First-principles data

Crystal  Case  Method  Remark  Isotropic HFCC (29Si) of the atom with the largest spin population, charge state 0 [MHz]
a Si dangling bond (backed by two Si and one O) with added S near the interface of SiO2 on Si0.75Ge0.25(001) strained to Si  0.8 Å into the Si0.75Ge0.25 from interface 2  HSE06  one site in one model; the passivant also bonds to other atoms; this method missed its lab check  -255.3